| formula | system | theory | remark | result |
|---|---|---|---|---|
| amorphous GeO2 | reaction Ge-O + HCl → Ge-Cl + H-O of one molecule with one Ge-O bond, at one 1.74 Å bond picked for a low product, with the attacked Ge bonded to 4 O, and the leaving O to 2 Ge at an angle of 136° to the bond, at the transition state | r²SCAN+rVV10 | a learned potential made the glass; the attacked bond doesn't fully break | partial-Hessian imaginary frequency (remaining host atoms fixed) 603 cm^-1; r(Ge_attacked–O_leaving) 1.85 Å; distance from the molecule-derived Cl to the attacked Ge site 2.63 Å; distance between the Cl of the molecule and the transferred H 1.53 Å; distance between the leaving O and the transferred H 1.24 Å |
| a-GeS2 | reaction Ge-S + H2 → Ge-H + H-S of one molecule with one Ge-S bond, at one 2.26 Å bond picked as typical, with the attacked Ge bonded to 4 S, and the leaving S to 2 Ge at an angle of 82° to the bond, at the transition state | r²SCAN+rVV10 | a learned potential made the glass | partial-Hessian imaginary frequency (remaining host atoms fixed) 427 cm^-1; r(Ge_attacked–S_leaving) 3.45 Å; Ge–H distance (attacked atom to the molecule's attacking atom) 2.23 Å; distance between the molecule's attacking and transferred hydrogen atoms 0.78 Å; distance between the leaving S and the transferred H 2.25 Å |
| amorphous SiC:H with a hydrogen content of 42 at.% (simulation cell Si40C44H60) | reaction Si-C + CH3OH → Si-OCH3 + H-C of one molecule with one Si-C bond, at one 1.91 Å bond picked for a low transition state, with the attacked Si bonded to 1 H and 3 C, and the leaving C to 1 H and 3 Si at angles of 101°, 103° and 131° to the bond, at the transition state | r²SCAN+rVV10 | the glass is a bond-switching model | partial-Hessian imaginary frequency (remaining host atoms fixed) 173 cm^-1; r(Si_attacked–C_leaving) 2.76 Å; distance from the molecule-derived O to the attacked Si site 1.87 Å; distance between the O of the molecule and the transferred H 1.00 Å; distance between the leaving C and the transferred H 1.90 Å |
| a-InGaZnO4 | reaction Zn-O + NH3 → Zn-NH2 + H-O of one molecule with one Zn-O bond, at one 1.97 Å bond picked as typical, with the attacked Zn bonded to 5 O, and the leaving O to 1 Zn and 3 In at angles of 92°, 115° and 139° to the bond, at the transition state | r²SCAN+rVV10 | a learned potential made the glass; other bonds change too; the attacked bond doesn't fully break | partial-Hessian imaginary frequency (remaining host atoms fixed) 222 cm^-1; r(Zn_attacked–O_leaving) 2.44 Å; distance from the molecule-derived N to the attacked Zn site 2.13 Å; distance between the N of the molecule and the transferred H 2.01 Å; distance between the leaving O and the transferred H 0.97 Å |
| a-Al2SiO5 | reaction Si-O + HCl → Si-Cl + H-O of one molecule with one Si-O bond, at one 1.57 Å bond picked for a low transition state, with the attacked Si bonded to 4 O, and the leaving O to 1 Si and 1 Al at an angle of 134° to the bond, at the transition state | r²SCAN+rVV10 | a learned potential made the glass; the attacked bond doesn't fully break | partial-Hessian imaginary frequency (remaining host atoms fixed) 127 cm^-1; r(Si_attacked–O_leaving) 1.70 Å; distance from the molecule-derived Cl to the attacked Si site 2.62 Å; distance between the Cl of the molecule and the transferred H 1.86 Å; distance between the leaving O and the transferred H 1.03 Å |
| hydrogenated amorphous silicon, with 10% H (modelled as H12Si108) | reaction Si-Si + HCl → Si-Cl + H-Si of one molecule with one Si-Si bond, at one 2.29 Å bond picked as typical, with the attacked Si bonded to 1 H and 3 Si, and the leaving Si to 4 Si at angles of 103°, 113° and 123° to the bond, at the transition state | r²SCAN+rVV10 | a learned potential made the glass; the attacked bond doesn't fully break | partial-Hessian imaginary frequency (remaining host atoms fixed) 629 cm^-1; separation between the attacked Si and the departing Si 2.41 Å; distance from the molecule-derived Cl to the attacked Si site 2.74 Å; distance between the Cl of the molecule and the transferred H 1.66 Å; distance between the leaving Si and the transferred H 1.78 Å |
| amorphous SiO2 with one OH group to six Si (modelled as Si36O75H6) | reaction Si-OH + HBr → Si-Br + H2O of one molecule with one Si-OH bond, at one 1.61 Å bond picked as typical, with the attacked Si bonded to 4 O, and the leaving O to 1 H and 1 Si at an angle of 121° to the bond, at the transition state | r²SCAN+rVV10 | the glass is a bond-switching model; the highest of 2 saddles; a higher saddle may lie on the way | partial-Hessian imaginary frequency (remaining host atoms fixed) 108 cm^-1; r(Si_attacked–O_leaving) 2.59 Å; distance from the molecule-derived Br to the attacked Si site 2.21 Å; distance between the Br of the molecule and the transferred H 2.72 Å; distance between the leaving O and the transferred H 0.97 Å |
| low-density non-crystalline SiO2 | reaction Si-O + H2 → Si-H + H-O of one molecule with one Si-O bond, at one 1.61 Å bond picked as typical, with the attacked Si bonded to 4 O, and the leaving O to 2 Si at an angle of 146° to the bond, at the transition state | r²SCAN+rVV10 | the glass is a bond-switching model; the attacked bond doesn't fully break | partial-Hessian imaginary frequency (remaining host atoms fixed) 1000 cm^-1; r(Si_attacked–O_leaving) 1.80 Å; Si–H distance (attacked atom to the molecule's attacking atom) 1.63 Å; distance between the molecule's attacking and transferred hydrogen atoms 1.18 Å; distance between the leaving O and the transferred H 1.11 Å |
| Si52N56H16 supercell representing Si-rich amorphous SiN:H with 13 at% H | reaction Si-Si + H2 → Si-H + H-Si of one molecule with one Si-Si bond, at one 2.37 Å bond picked for a low product, with the attacked Si bonded to 3 N and 1 Si, and the leaving Si to 3 N and 1 Si at angles of 98°, 98° and 117° to the bond, at the transition state | r²SCAN+rVV10 | the glass is a bond-switching model; the highest of 2 saddles | partial-Hessian imaginary frequency (remaining host atoms fixed) 451 cm^-1; separation between the attacked Si and the departing Si 2.37 Å; Si–H distance (attacked atom to the molecule's attacking atom) 3.29 Å; distance between the molecule's attacking and transferred hydrogen atoms 0.75 Å; distance between the leaving Si and the transferred H 1.89 Å |
| amorphous Si28B24N54C8H10 cell representing SiBCN with 8 at.% H | reaction B-C + HBr → B-Br + H-C of one molecule with one B-C bond, at one 1.61 Å bond picked for a low transition state and for a low product, with the attacked B bonded to 2 N and 1 C, and the leaving C to 4 B at angles of 109°, 111° and 118° to the bond, at the transition state | r²SCAN+rVV10 | the glass is a bond-switching model | partial-Hessian imaginary frequency (remaining host atoms fixed) 1011 cm^-1; r(B_attacked–C_leaving) 1.84 Å; distance from the molecule-derived Br to the attacked B site 2.46 Å; distance between the Br of the molecule and the transferred H 1.79 Å; distance between the leaving C and the transferred H 1.71 Å |
| hydrogenated amorphous silicon carbonitride (SiCN:H) with 21% H (modelled as Si46N32C26H28) | reaction Si-N + H2 → Si-H + H-N of one molecule with one Si-N bond, at one 1.87 Å bond picked for a low transition state, with the attacked Si bonded to 3 N and 1 C, and the leaving N to 3 Si at angles of 108° and 133° to the bond, at the transition state | r²SCAN+rVV10 | the glass is a bond-switching model | partial-Hessian imaginary frequency (remaining host atoms fixed) 600 cm^-1; r(Si_attacked–N_leaving) 2.24 Å; Si–H distance (attacked atom to the molecule's attacking atom) 1.75 Å; distance between the molecule's attacking and transferred hydrogen atoms 0.86 Å; distance between the leaving N and the transferred H 1.56 Å |
| a-WO3 | reaction W-O + H2O → W-OH + H-O of one molecule with one W-O bond, at one 1.76 Å bond picked for a low transition state, with the attacked W bonded to 5 O, and the leaving O to 2 W at an angle of 126° to the bond, at the transition state | r²SCAN+rVV10 | a learned potential made the glass; other bonds change too; its cells are open ones, with large voids | partial-Hessian imaginary frequency (remaining host atoms fixed) 887 cm^-1; r(W_attacked–O_leaving) 2.28 Å; distance from the molecule-derived O to the attacked W site 2.05 Å; distance between the O of the molecule and the transferred H 1.18 Å; distance between the leaving O and the transferred H 1.26 Å |